Simulation summary

Crystal, Case, Theory, Remark, Result
Ti(OMe)4 adsorbed on bare Mo(110), "molecular adsorbate, areal density 0.89 nm⁻²", rev-vdW-DF2, -, shortest adsorbate–surface Ti–Mo distance 2.65 angstrom
isolated neutral Cr–Hg atom pair, "spin treatment: unrestricted, state: lowest found", scalar-relativistic LDA, unlike r2SCAN's, difference between the numbers of majority- and minority-spin electrons at 1.2 Å 2; difference between the numbers of majority- and minority-spin electrons at 1.3 Å 4; difference between the numbers of majority- and minority-spin electrons at 1.5 Å 4